DFT results

When ZrMgNa2Se4 [P2/m] is calculated with DFT-r2SCAN, the theoretical band gap is 1.04 eV.
We ran DFT-HSE06 on C15H10O6Zn [P2/c] and found that its theoretical band gap is 3.53 eV.